Calculated properties

gaseous Sn(OH)(dmap), name: (1-dimethylamino-2-propoxo)(hydroxo)tin
functional: ωB97M-V//ωB97X-D3(BJ)
remark: the ion is at best metastable
tin 5p content of the orbital containing the added electron in the rearranged negative ion: 90 %
oxygen 2p content of the orbital containing the added electron in the rearranged negative ion: 7 %
square root of the mean-square radius of the rearranged anion's excess-electron orbital: 2.2 Å

gaseous Sn(O2CH)2, name: bis(formato)tin
functional: ωB97M-V//ωB97X-D3(BJ)
tin 5p content of the orbital containing the added electron in the rearranged negative ion: 94 %
square root of the mean-square radius of the rearranged anion's excess-electron orbital: 2.0 Å